MgZnSe2 (P-4m2, No. 115), Er(Zn), an ordered alloy | DD-RSH-CAM | nearest-neighbour Er–Se distance, charge state -1: 2.70 Å | distance of the Er atom from the lattice site, charge -1: 0.26 Å